Calculated properties

According to DFT (r2SCAN), CsRb$_2$SiF$_7$ (space group #127) has a square root of the c-axis mean-square displacement (MSD) of Cs at 298 K of 0.128 Å, a root-mean-square displacement of cesium perpendicular to the c axis at 298 K of 0.154 Å, a square root of the c-axis mean-square displacement (MSD) of Rb at 298 K of 0.124 Å, a root-mean-square displacement of rubidium perpendicular to the c axis at 298 K of 0.139 Å, a square root of the c-axis mean-square displacement (MSD) of Si at 298 K of 0.102 Å and a root-mean-square displacement of silicon perpendicular to the c axis at 298 K of 0.109 Å.

At the DFT (r2SCAN) level, ZnAs2 (space group P21/c) shows an rms displacement u$_{rms}$ of Zn along [100] at T = 298 K of 0.104 Å, a u$_{rms}$(Zn) along b at 298 K of 0.105 Å, a square root of the c-axis mean-square displacement (MSD) of Zn at 298 K of 0.103 Å, an rms displacement u$_{rms}$ of As along [100] at T = 298 K of 0.090 Å, a u$_{rms}$(As) along b at 298 K of 0.091 Å and a square root of the c-axis mean-square displacement (MSD) of As at 298 K of 0.091 Å.

According to DFT (r2SCAN), Gd$_2$TiO$_5$ (space group #62) has an rms displacement u$_{rms}$ of Gd along [100] at T = 298 K of 0.068 Å, a u$_{rms}$(Gd) along b at 298 K of 0.061 Å, a square root of the c-axis mean-square displacement (MSD) of Gd at 298 K of 0.067 Å, an rms displacement u$_{rms}$ of Ti along [100] at T = 298 K of 0.060 Å, a u$_{rms}$(Ti) along b at 298 K of 0.063 Å and a square root of the c-axis mean-square displacement (MSD) of Ti at 298 K of 0.061 Å.

At the DFT (r2SCAN) level, Li2C2O4 (space group P21/c) shows an rms displacement u$_{rms}$ of Li along [100] at T = 298 K of 0.182 Å, a u$_{rms}$(Li) along b at 298 K of 0.133 Å, a square root of the c-axis mean-square displacement (MSD) of Li at 298 K of 0.120 Å, an rms displacement u$_{rms}$ of C along [100] at T = 298 K of 0.112 Å, a u$_{rms}$(C) along b at 298 K of 0.096 Å and a square root of the c-axis mean-square displacement (MSD) of C at 298 K of 0.094 Å.

At the r²SCAN+U level, FeCrTeO$_6$ (space group #102) shows a square root of the c-axis mean-square displacement (MSD) of Fe at 298 K of 0.054 Å, a root-mean-square displacement of iron perpendicular to the c axis at 298 K of 0.064 Å, a square root of the c-axis mean-square displacement (MSD) of Cr at 298 K of 0.049 Å, a root-mean-square displacement of chromium perpendicular to the c axis at 298 K of 0.055 Å, a square root of the c-axis mean-square displacement (MSD) of Te at 298 K of 0.044 Å and a root-mean-square displacement of tellurium perpendicular to the c axis at 298 K of 0.049 Å.

At the DFT (r2SCAN) level, Li$_2$CeMgSe$_4$ (space group #10) shows an rms displacement u$_{rms}$ of Mg along [100] at T = 298 K of 0.131 Å, a u$_{rms}$(Mg) along b at 298 K of 0.121 Å, a square root of the c-axis mean-square displacement (MSD) of Mg at 298 K of 0.110 Å, an rms displacement u$_{rms}$ of Se along [100] at T = 298 K of 0.104 Å, a u$_{rms}$(Se) along b at 298 K of 0.105 Å and a square root of the c-axis mean-square displacement (MSD) of Se at 298 K of 0.103 Å.

According to DFT (r2SCAN), NiAs-type PtSn (space group #194) has a square root of the c-axis mean-square displacement (MSD) of Pt at 298 K of 0.062 Å, a root-mean-square displacement of platinum perpendicular to the c axis at 298 K of 0.090 Å, a square root of the c-axis mean-square displacement (MSD) of Sn at 298 K of 0.086 Å and a root-mean-square displacement of tin perpendicular to the c axis at 298 K of 0.078 Å.

According to DFT (r2SCAN), Zn$_3$ScGaO$_6$ (space group #160) has a square root of the c-axis mean-square displacement (MSD) of Zn at 298 K of 0.081 Å, a root-mean-square displacement of zinc perpendicular to the c axis at 298 K of 0.082 Å, a square root of the c-axis mean-square displacement (MSD) of Sc at 298 K of 0.082 Å, a root-mean-square displacement of scandium perpendicular to the c axis at 298 K of 0.062 Å, a square root of the c-axis mean-square displacement (MSD) of Ga at 298 K of 0.077 Å and a root-mean-square displacement of gallium perpendicular to the c axis at 298 K of 0.064 Å.

At the DFT (r2SCAN) level, K2Ag4S3 (space group C2/m) shows an rms displacement u$_{rms}$ of S along [100] at T = 298 K of 0.151 Å, a u$_{rms}$(S) along b at 298 K of 0.130 Å and a square root of the c-axis mean-square displacement (MSD) of S at 298 K of 0.138 Å.

According to r²SCAN+rVV10, K$_4$OBr$_2$ (space group #139) has a square root of the c-axis mean-square displacement (MSD) of K at 298 K of 0.185 Å, a root-mean-square displacement of potassium perpendicular to the c axis at 298 K of 0.199 Å, a square root of the c-axis mean-square displacement (MSD) of O at 298 K of 0.143 Å, a root-mean-square displacement of oxygen perpendicular to the c axis at 298 K of 0.118 Å, a square root of the c-axis mean-square displacement (MSD) of Br at 298 K of 0.149 Å and a root-mean-square displacement of bromine perpendicular to the c axis at 298 K of 0.187 Å.

At the DFT (r2SCAN) level, Ag$_5$BS$_4$ (space group #59) shows an rms displacement u$_{rms}$ of Ag along [100] at T = 298 K of 0.150 Å, a u$_{rms}$(Ag) along b at 298 K of 0.154 Å, a square root of the c-axis mean-square displacement (MSD) of Ag at 298 K of 0.135 Å, an rms displacement u$_{rms}$ of B along [100] at T = 298 K of 0.100 Å, a u$_{rms}$(B) along b at 298 K of 0.105 Å and a square root of the c-axis mean-square displacement (MSD) of B at 298 K of 0.105 Å.

At the DFT (r2SCAN) level, LiNd$_2$OsO$_6$ (space group #14) shows an rms displacement u$_{rms}$ of Li along [100] at T = 298 K of 0.123 Å, a u$_{rms}$(Li) along b at 298 K of 0.135 Å, a square root of the c-axis mean-square displacement (MSD) of Li at 298 K of 0.109 Å, an rms displacement u$_{rms}$ of Nd along [100] at T = 298 K of 0.077 Å, a u$_{rms}$(Nd) along b at 298 K of 0.072 Å and a square root of the c-axis mean-square displacement (MSD) of Nd at 298 K of 0.072 Å.